| Formula | Case | Functional | Remark | Mean interplanar spacing of cation planes 1 and 2 over both film surfaces, indexed from each surface inwards [Å] | Mean interplanar spacing of cation planes 2 and 3 over both film surfaces, indexed from each surface inwards [Å] |
|---|---|---|---|---|---|
| freestanding (-111)-oriented monoclinic Hf<sub>0.5</sub>Zr<sub>0.5</sub>O<sub>2</sub> (P21/c) thin film with a thickness of 5 cation layers | alternating planes of hafnium and zirconium, lateral lattice allowed to relax, areas as originally cut, pristine surfaces | r2SCAN+rVV10 | not checked against measurements | 3.179 | 3.171 |